DFT results

## Ga2 Mg1 Ru2 Zn1 [No. 164]
DFT (LDA) results
ΔHf: -0.20 eV per atom

## Na2Li2ZrO4 [C2/m]
DFT-PBEsol results
remark: doubtful
hole effective mass (harmonic mean over directions): 1.401 m_0

## Cd2 Cs1 K1 P2 [No. 164]
TM results
V/N: 29.2 A^3/atom

## WMoSiGe3 [Cm], -0.5% uniaxial strain along [100]
BEEF-vdW results
electronic density of states near the Fermi level (within about 0.2 eV): 0.177 states/eV per atom

## Cd3 S2 Se1 [No. 186]
DFT-r2SCAN results
V/N: 26.5 A^3/atom

## Ir1 O3 Sr1 [No. 74]
PET-OMat-S (machine-learned potential) results
frequency of the lowest Γ-point optical mode (negative values denote imaginary frequencies): 80.64 cm⁻¹

## In2 Li1 Pt1 [No. 225]
GAM results
V/N: 18.6 A^3/atom

## half-Heusler HfIrAs
r2SCAN0 results
V/N: 18.5 A^3/atom

## Ag8 Nb1 V1 [No. 65]
PET-OMat-S (machine-learned potential) results
VRH shear modulus G: 27.60 GPa
isotropic Young's modulus in the Voigt–Reuss–Hill (VRH) scheme: 75.93 GPa
Poisson's ratio (Voigt–Reuss–Hill average): 0.375
speed of sound (longitudinal, polycrystalline): 3.794 km/s
polycrystalline transverse sound velocity: 1.694 km/s
Debye temperature from elastic wave velocities: 219.7 K

## Ag1 K1 Se1 [No. 63]
OFR2 results
ΔHf: -0.70 eV per atom

## Ce2O2S [P-3m1], on the lattice of Sm2O2S
DFT-HSE06 results
largest atomic spin magnetic moment: 0.893 Bohr magnetons

## K2 S1 Te2 Zn2 [No. 12]
GW (G0W0 from r2SCAN) results
calculated VBM–CBM gap: 2.92 eV